Computed values

r²SCAN predicts that interstitial hafnium atom at the Frank partial dislocation bounding an extrinsic stacking fault in Si [Fd-3m, No. 227] (Burgers vector 1/3⟨111⟩, line along ⟨110⟩, fault plane (111), core structure: 5/7 ring, with every atom fourfold, one defect per 15.4 Å of line) has a distance from Hf to its nearest atom (at the core, charge 0) of 2.56 Å, a Löwdin charge of Hf (at the core, charge 0) of 0.45 e, a distance of its best site from the core's centre (charge 0) of 1.9 Å and an excess Voronoi volume of its best site in the clean core (charge 0) of 1.2 %.